First-principles data

La/Ga co-doped SrTiO3 perovskite (2 La replacing Sr and 2 Ga replacing Ti per 8 f.u.), one quasi-random cell, stress-free, space group Amm2, pseudocubic axes a ≤ b ≤ c
functional: LDA
remark: the same calculation in r2SCAN+rVV10 missed its lab check; functionals disagree on whether it's polar; the cell is polar, so this may be a frozen ferroelectric's response; omits the quantum motion that keeps real SrTiO3 non-polar
frequency of the soft mode polarized along a: 78 cm⁻¹
soft phonon frequency for polarization along b: 93 cm⁻¹
frequency of the soft mode polarized along c: 93 cm⁻¹
fractional soft-mode contribution to ε_ion along a: 0.78
soft-mode fraction of the ionic dielectric constant along b: 0.32
relative contribution of the soft mode to the lattice dielectric constant along c: 0.32

perovskite SrTiO3 with 2 Sr replaced by Ca in a supercell of 8 formula units, zero-stress SQS, single configuration, sp. gr. Pmm2, pseudocubic c ≥ b ≥ a
functional: r2SCAN+rVV10
remark: this method missed its lab check; the perovskite cell's tilts and polarity may come from its cation order; the cell is polar, so this may be a frozen ferroelectric's response; omits the quantum motion that keeps real SrTiO3 non-polar
frequency of the soft mode polarized along a: 54 cm⁻¹
soft phonon frequency for polarization along b: 65 cm⁻¹
frequency of the soft mode polarized along c: 56 cm⁻¹
fractional soft-mode contribution to ε_ion along a: 0.85
soft-mode fraction of the ionic dielectric constant along b: 0.84
relative contribution of the soft mode to the lattice dielectric constant along c: 0.58